BaGeSi3O9 (P-6c2)
functional: r2SCAN
V/N: 12.9 Å³/atom

MgIn2N2 (R-3m), carriers: electrons
functional: HSE06 with spin-orbit coupling where it matters, over all directions
conduction-band effective mass: 0.12 m0